Computed values

* a vacancy of O at the 180° domain wall on (100) in tetragonal PbTiO3, with a and b clamped to SrTiO3, charge +2, defect at (0.5, 0.5, 0) of the non-polar parent's cell, one defect per 145 Å² of wall, wall moving held flat: PBEsol on r2SCAN+rVV10 geometries (remark: not checked against measurements) barrier for the same area of wall without the defect 0.756 eV
* Sn-alloyed polar Pca2₁ ZrO2 with Sn on 6.25% of cation sites, stress-free, Zr30Sn2O64 SQS supercell, one configuration: r2SCAN+rVV10 (remark: not checked against measurements) lattice constant a 5.275 Å, lattice constant b 5.057 Å, lattice constant c 5.083 Å